Task: estimate the r2SCAN+rVV10 result for S2 Se3 Y6 (R$\bar{3}$m, No. 166).
Answer: interband ε2 (0.5 eV) 132, interband ε2 (0.75 eV) 38, interband ε2 (1 eV) 33, interband ε2 (1.25 eV) 19, interband ε2 (1.5 eV) 13 and interband ε2 (2 eV) 5.3

Task: estimate the DFT (r2SCAN) result for Ga8 Rh3 Yb3 (Immm, No. 71).
Answer: interband ε2 (3 eV) 14 and interband ε2 (5 eV) 7.9

Q: What does r2SCAN+rVV10 give for Ag1 Bi4 Rh3 Sr2 (P$\bar{4}$m2, No. 115)?
A: The interband ε2 (0.5 eV) is 60, the interband ε2 (0.75 eV) is 38, the interband ε2 (1 eV) is 28, the interband ε2 (1.25 eV) is 20, the interband ε2 (1.5 eV) is 14 and the interband ε2 (2 eV) is 9.2.

Q: What does DFT (r2SCAN) give for B2 YMg (Pm$\bar{3}$m, No. 221)?
A: The interband ε2 (3 eV) is 8.2 and the interband ε2 (5 eV) is 7.1.

Q: What does DFT (r2SCAN) give for Sc1 Y1 Zn10 (Pmmm, No. 47)?
A: The interband ε2 (0.5 eV) is 31, the interband ε2 (0.75 eV) is 20, the interband ε2 (1 eV) is 19, the interband ε2 (1.25 eV) is 21, the interband ε2 (1.5 eV) is 24 and the interband ε2 (2 eV) is 21.

Q: What does DFT (r2SCAN) give for Hf5 Sc2 Zr5 (C2/m, No. 12)?
A: The interband ε2 (3 eV) is 13 and the interband ε2 (5 eV) is 7.3.

Task: estimate the DFT (r2SCAN) result for Cu1 Pd1 Si2 Y1 (I$\bar{4}$m2, No. 119).
Answer: interband ε2 (0.5 eV) 21, interband ε2 (0.75 eV) 24, interband ε2 (1 eV) 28, interband ε2 (1.25 eV) 17, interband ε2 (1.5 eV) 13 and interband ε2 (2 eV) 12

Q: What does DFT (r2SCAN) give for Rh2 Si3 Y3 (Cmcm, No. 63)?
A: The interband ε2 (0.5 eV) is 29, the interband ε2 (0.75 eV) is 33, the interband ε2 (1 eV) is 26, the interband ε2 (1.25 eV) is 23, the interband ε2 (1.5 eV) is 22 and the interband ε2 (2 eV) is 15.

Task: estimate the DFT (r2SCAN) result for Au1 In1 Sr1 Zn2 (I4mm, No. 107).
Answer: interband ε2 (0.5 eV) 35, interband ε2 (0.75 eV) 18, interband ε2 (1 eV) 31, interband ε2 (1.25 eV) 37, interband ε2 (1.5 eV) 25 and interband ε2 (2 eV) 20

Q: What does r2SCAN+rVV10 give for La3SbAs2 (Immm)?
A: The interband ε2 (3 eV) is 10 and the interband ε2 (5 eV) is 8.5.

Task: estimate the DFT (r2SCAN) result for Au2 Bi4 Pd9 (P$\bar{3}$m1, No. 164).
Answer: interband ε2 (0.5 eV) 64, interband ε2 (0.75 eV) 43, interband ε2 (1 eV) 33, interband ε2 (1.25 eV) 25, interband ε2 (1.5 eV) 21 and interband ε2 (2 eV) 20

Task: estimate the r2SCAN+rVV10 result for In1 N1 Sr3 (Pm$\bar{3}$m, No. 221).
Answer: interband ε2 (3 eV) 6.4 and interband ε2 (5 eV) 5.2

Q: What does DFT (r2SCAN) give for ScPdCu (I4mm)?
A: The interband ε2 (0.5 eV) is 21, the interband ε2 (0.75 eV) is 41, the interband ε2 (1 eV) is 43, the interband ε2 (1.25 eV) is 16, the interband ε2 (1.5 eV) is 7.2 and the interband ε2 (2 eV) is 6.9.

Q: What does DFT (r2SCAN) give for BaYPdS3 (Cmcm)?
A: The interband ε2 (0.5 eV) is 11, the interband ε2 (0.75 eV) is 10, the interband ε2 (1 eV) is 1.3, the interband ε2 (1.25 eV) is 1.3, the interband ε2 (1.5 eV) is 1.7 and the interband ε2 (2 eV) is 1.3.

Q: What does DFT (r2SCAN) give for Ga1 Mg1 Ni1 Sr1 (R3m, No. 160)?
A: The interband ε2 (3 eV) is 4.3 and the interband ε2 (5 eV) is 4.1.

Task: estimate the DFT (r2SCAN) result for Ir6 Mg1 Ti5 (Immm, No. 71).
Answer: interband ε2 (3 eV) 25 and interband ε2 (5 eV) 13